Calculations on As_Ga close to the Al₂O₃–In₀.₅Ga₀.₅As(001) interface, In₀.₅Ga₀.₅As As-terminated (5.4 Å toward the In₀.₅Ga₀.₅As interior from interface 2, at the lower, As-terminated (001) face of In₀.₅Ga₀.₅As against Al₂O₃, 4 As neighbour shell) with DFT-HSE06 (remark: one site in one model; not converged with the cell's size; this method missed its lab check) yield an effective correlation energy U (charge -1) of -0.45 eV.
With DFT-HSE06, we obtain for interstitial oxygen near the 4H-SiC(11-20)/SiO₂ interface (depth of 0.8 Å in amorphous SiO₂ from interface 1, 2 Si neighbor(s) in charge state 0, 2 Si neighbor(s) in charge state -2) (remark: one site in one model; includes a wider rearrangement of the stack; its rebonding leaves an atom further out short of a bond; the defect moves or rebonds away from this site; not converged with the cell's size; its depth differs with its charge; this method missed its lab check) an effective correlation energy U (charge -1) of -0.25 eV.